the gas-phase dissociation CoCp(CO)(NCMe)⁺ → CoCp(NCMe) + CO⁺, NCMe: acetonitrile; ωB97M-V//ωB97X-D3(BJ) (remark: not checked against measurements; the double hybrid and the other functionals disagree; a ground state's spin is unsure); dissociation energy at 0 K: 9.46 eV
amorphous gallium-zinc oxide (2:1 Ga:Zn), Ga atom (bonded to 5 O; to 4 O without the defect; 2.60 Å from the defect) at interstitial H (charge +1; as a hydroxyl; nearest metals Ga at 2.3 Å, Ga at 2.6 Å, Ga at 2.7 Å, Ga at 3.1 Å and Ga at 3.3 Å); DFT-r2SCAN (remark: not checked against measurements; a learned potential made the glass; includes a lasting rearrangement of the glass; without the cell's charged background, about 0.2 eV higher per unit of positive charge; with the core hole its sign may differ); initial-state Ga 1s binding-energy shift (relative to its element's mean in the defect-free film): -0.13 eV; initial-state Ga 1s binding-energy shift (relative to the same atom without the defect): 0.17 eV
Q³ α-cristobalite SiO2(101) surface (4.9 SiOH nm⁻²), band of the O-H stretch of hydrogen-bonded OH bonded to Si (the higher in wavenumber of 2 such; one mode per cell) at the reacting site after the step Mg-O-H* + Hf(NMe2)4 → Mg-O-Hf(NMe2)3* + HNMe2 (earlier: MgCp2 binds at O-H and loses Cp as CpH, then H2O replaces the grafted group's Cp with OH, releasing CpH), supercell cross-section 1.6 nm²; r²SCAN+rVV10 (remark: such values missed their lab check in r2SCAN+rVV10; the product may have lower forms; rough for a hydrogen-bonded group); anharmonic wavenumber (Morse estimate): 3412 cm-1
wurtzite AlN, Zn-Zr pair (Zn(Al)–Zr(Al)), charge -1, spin 1/2, about Cs symmetry, nucleus: Al with 4 N at 1.87 to 1.88 Å, 2.95 Å from the atom with the most spin, mean of 2 alike; r²SCAN on HSE06 geometries; quadrupole coupling eQVzz/h of ²⁷Al: 2.56 MHz; net spin on the atom (in its Voronoi cell): 0.018 electrons
BN, B primary knock-on atom (PKA), hexagonal BN structure, atom with 3 N neighbours, 192 atoms at 0 K, lattice from r2SCAN+rVV10, recoil direction [-0.46 -0.54 1 -0.4] (46° from a bond), passing 1.0 Å from the N atom 1.0 Å along the path, one run with a 24.8 eV recoil; r²SCAN molecular dynamics; distance of the struck atom from its site (at 2.14 fs): 0.44 Å; distance of the struck atom from its site (at 3.22 fs): 0.64 Å; distance of the struck atom from its site (at 4.95 fs): 0.94 Å; distance of the struck atom from its site (at 6.88 fs): 1.24 Å; distance of the struck atom from its site (at 10.43 fs): 1.73 Å; distance of the struck atom from its site (at 15.55 fs): 2.31 Å
a shorted capacitor of wurtzite ZnO (0001) between W-ended WN(0001) electrodes, 8 cation planes thick, NiAs-type WN strained to fit the film, single domain; PBEsol on r²SCAN+rVV10 geometries (remark: the same calculation in r2SCAN+rVV10 missed its lab check; an interface reacted; carriers spilled into the film in r2SCAN+rVV10, so barriers and fields reflect a pinned band edge, not the interface; includes any change in the interface's bonding); change in the electron barrier on polarization switching (pointing away from the electrode minus toward it): 1.34 eV
amorphous indium-zinc oxide (1:3 In:Zn), In atom (neighbours O at 2.05, 2.17, 2.19, 2.27 and 2.29 Å; nearest metal Zn at 2.96 Å; 3.04 Å from the defect) at interstitial H (charge +1; as a hydroxyl; nearest metals Zn at 2.3 Å, Zn at 2.5 Å, In at 2.8 Å, In at 2.8 Å and In at 3.0 Å); DFT-r2SCAN (remark: not checked against measurements; a learned potential made the glass; includes a lasting rearrangement of the glass; without the cell's charged background, about 0.2 eV higher per unit of positive charge; with the core hole its sign may differ); initial-state In 1s binding-energy shift (relative to its element's mean in the defect-free film): 0.40 eV; initial-state In 1s binding-energy shift (relative to the same atom without the defect): 0.41 eV
adsorbed cyclic C(CHCH3)CHCHCHCH on the CoSi2(110) surface exposing both Co and Si; rev-vdW-DF2; shortest bond from adsorbate C to surface Co: 2.17 Å; shortest bond from adsorbate C to surface Si: 1.95 Å; longest C-C bond length within the adsorbate: 1.59 Å